DFT results

* hydroxylated monoclinic HfO2(-111), with 2.3 terminal OH and 2.3 bridging OH per nm², C atom (in C12H27HfO3; bonded to O and 3 C; one of 3 alike) of the adsorbed product of the step O-H* + Hf(OtBu)4 → O-Hf(OtBu)3* + tBuOH, coverage 0.76 per nm²: r2SCAN on r2SCAN+rVV10 geometries (remark: the product may have lower forms) net Bader charge of the carbon atom in the ground state 0.52 e, C Bader charge (core-hole state, incl. hole charge) -0.57 e, core-hole-induced increase in the adsorbate's Bader electron count (overestimates CT) 0.15, highest minus lowest initial-state C 1s core-level shift (CLS) among like atoms 0.19 eV